Computed values

Q: What does r2SCAN+rVV10 give for KGaTe₂(102) surface [I4̄2d, tetragonal]?
A: The surface energy is 0.36 J/m².